Computed values

compound	system	theory	remark	carbon-13 contact hyperfine coupling [MHz]	dipolar ¹³C hyperfine coupling constant T (A∥ = a_iso + 2T) [MHz]
cubic diamond (carbon)	Si_C-V_C associate, charge +1, spin 1/2, about C2h symmetry, nucleus: C with 4 C at 1.54 to 1.56 Å, 2.49 Å from the atom with the most spin, mean of 2 alike	r2SCAN on HSE06 geometries	in a test radical the isotropic part was over 25% off the all-electron value	7.81	2.27